Simulation summary

The (10-10) surface of Hf9W4Se (space group P63/mmc) was studied in r2SCAN, where its work function equals 3.43 eV.

Within r2SCAN, the (112) surface of UCoGa5 (space group P4/mmm) is found to have a work function of 4.03 eV.

Within r2SCAN+rVV10, the (113) surface of tetragonal TiCoGa5 (space group P4/mmm) (without spin polarization) is found to have a work function of 4.47 eV.

Within r2SCAN, the (010) surface of Ba2PtAu2 (space group Cmcm) is found to have a work function of 1.69 eV.

The (100) surface of tetragonal Y5Rh4Ge10 (space group P4/mbm) was studied in r2SCAN, where its work function equals 4.09 eV.

Within r2SCAN, the (10-10) surface of hexagonal Ti2P3 (space group P6_3/mmc) is found to have a work function of 4.79 eV.

The (20-1) surface of monoclinic La3RhC4 (space group C2/m) was studied in r2SCAN+rVV10, where its work function equals 3.00 eV.

The (201) surface of RbIn31 (space group I4/mmm) was studied in PBEsol, where its work function equals 3.55 eV.

Within r2SCAN, the (112) surface of PaPt5Si (space group P4/mmm) is found to have a work function of 4.65 eV.

Within r2SCAN, the (001) surface of orthorhombic Mn2Rh3AgIn2 (space group Pmmn) is found to have a work function of 4.61 eV.

Within r2SCAN, the (111) surface of L12 VAl3 is found to have a work function of 4.45 eV.

Within r2SCAN, the (001) surface of tetragonal KBa4O4 (space group I4/m) is found to have a work function of 1.84 eV.